a bilayer of GaSe-type In2SeTe (Se-In-In-Te from the bottom) on GaSe-type In2SeTe (Te-In-In-Se from the bottom) midway between AbbA BaaB and AbbA CbbC stacking (stacking listed bottom to top, anions in uppercase) was studied in r2SCAN+rVV10 (remark: not checked against measurements), where its stacking energy relative to AbbA BaaB equals 22.73 meV per unit cell and its interlayer distance between facing atomic planes equals 3.207 Å.

an AbbA CbbC In₂SSe homobilayer of GaSe-type layers, sequence S-In-In-Se / Se-In-In-S from the bottom up (stacking listed bottom to top, anions in uppercase) was studied in HSE06-D3(BJ) on r2SCAN+rVV10 geometries (remark: not checked against measurements; sensitive to the layer spacing, which this method didn't relax), where its stacking energy relative to AbbA BaaB equals -3.75 meV per unit cell.

a bilayer of GaSe-type GaInTe2 (Te-Ga-In-Te from the bottom) midway between AbbA BaaB and AbbA CbbC stacking (stacking listed bottom to top, anions in uppercase) was studied in r2SCAN+rVV10 (remark: not checked against measurements), where its stacking energy relative to AbbA BaaB equals 19.97 meV per unit cell, its interlayer distance between facing atomic planes equals 3.620 Å and its potential step (top vacuum minus bottom vacuum) equals -233.6 mV.